Simulation summary

formula & space group & system & functional & result \\
\hline
Al$_3$Ga$_4$Ba & P4/mmm & zinc dopant on an aluminum site ($\mathrm{Zn_{Al}}$) (8-fold site), 1-in-12 replacement & r2SCAN+SOC & mean density of states in a window of roughly ±0.4 eV centred on E$_F$ 0.264 states/eV per atom \\
In$_5$As$_2$Sb$_3$(010) & Cm & t$_{film}$ = 9.0 Å & HSE06 & VBM depth below vacuum 5.06 eV \\
In$_6$TeS$_2$Se$_3$ & Cm & neutral indium monovacancy ($\mathrm{V_{In}}$) (site 2 of 6), 36-atom supercell, referenced to the pure elements & rVV10 & E$_f$ 2.19 eV \\
PdPtSi$_2$(010) & Pmc2$_1$ & t$_{film}$ = 6.0 Å & PBEsol & E$_{surf}$ 2.20 J m-2 \\